Calculated properties

compound & system & theory & remark & areal density of contacts from the film's Sc to the electrode's Ir [per nm²] & shortest length of contacts from the film's Sc to the electrode's Ir [Å] & mean length of contacts from the film's Sc to the electrode's Ir [Å] \\
\hline
(0001)-oriented wurtzite Al0.67Sc0.33N between shorted (110)-oriented iridium electrodes & 8 cation planes thick, ordered alloy with zigzag chains of the rarer cation, fcc Ir strained to fit the film, abrupt single-domain model, at the interface that the polarization points toward & r²SCAN+rVV10 & not checked against measurements & 14.5 & 2.58 & 3.01 \\